First-principles data

Formula  Space group  System  Functional  Remark  Work function [eV]
(100)-oriented LaNi9In2 surface  P4/mbm  8.2 Å film  optPBE-vdW  -  4.7
(001)-oriented B19 VPt surface  Pmma  14.2 Å film  r2SCAN+SOC  -  5.1
Ti3MoCo2  -  film with its surfaces parallel to the (101) planes, about 9 Å thick ({310} on the underlying cubic axes), with Rh for the outermost Co  hybrid DFT (HSE06)  doubtful  3.9
(010)-oriented Nb4W3 surface  Cm  4.8 Å film  DFT (r2SCAN)  -  3.6
CaCuAs  P-6m2  (11-20) surface, 8.1 Å film  DFT-LDA  -  3.8
V4N3  -  film with its surfaces parallel to the (100) planes, about 8 Å thick  hybrid DFT (HSE06)  -  3.3
(100)-oriented LaCo2Ga5 surface  Immm  4.0 Å film  BEEF-vdW  -  4.0
ZrWSi  -  film with its surfaces parallel to the (001) planes, about 8 Å thick (on the ordered crystal's own axes), with Hf for the outermost Zr  DFT (PBEsol)  -  4.4
(100)-oriented NbNi2Al5 surface  I4/mmm  7.9 Å film  DFT (PBEsol)  -  4.4
(001)-oriented V2Al3 surface  P4132  11.6 Å film  DFT (PBEsol)  -  4.2
(100)-oriented Sr2MgZnBi4 surface  I-4m2  11.4 Å film  DFT-LDA  -  3.8
NbCoTe2  Cmce  freestanding sheet, 2 layers  HISS  -  4.9
(100)-oriented TaNbWSi6 surface  Fmm2  9.2 Å film  optB88-vdW  -  4.4
(100)-oriented Nb2RhCo2 surface  P4/mbm  10.1 Å film  DFT (PBEsol)  -  4.2
(001)-oriented Y2Pt2In3 surface  C2/m  13.6 Å film  r2SCAN+SOC  -  4.1
NbWS2Se2  C2/m  freestanding sheet, 1 layer  rVV10  doubtful  5.7
(100)-oriented Zr2Al3 surface  Fdd2  11.9 Å film  DFT (PBEsol)  -  3.9
(100)-oriented Ag2Zn3Ga2 surface  C2/m  8.6 Å film  r2SCAN+SOC  -  4.3
Ca4AgCuN2  Amm2  (010) surface, 8.8 Å film  hybrid DFT (HSE06)  -  3.0
(10-10)-oriented Ag5Al surface  P-62m  12.8 Å film  hybrid DFT (HSE06)  doubtful  4.1
(001)-oriented NiAu2Zn2 surface  C2/m  10.6 Å film  vdW-DF2  -  4.8
(100)-oriented SrRu2GeAs surface  I4mm  8.5 Å film  DFT (PBEsol)  -  4.0
(11-20)-oriented Zr4GeC2S surface  P-6m2  8.4 Å film  WC  -  2.8
(10-10)-oriented HfZr2 surface  P6/mmm  4.3 Å film  hybrid DFT (HSE06)  -  3.3